* ordered Cs0.5Li0.5AuS (C2/m): PBE (remark: doubtful) average bond length from Au to its 2 closest atoms 2.345 Å